Simulation summary

Calculations on a (11-20)-oriented surface of In3Se [R-3m] (3.9 Å film) with DFT (PBEsol) yield a work function Φ of 4.0 eV.
With hybrid DFT (HSE06), we obtain for a (10-10)-oriented surface of Pd5Ni [R32] (4.0 Å film) a work function Φ of 4.4 eV.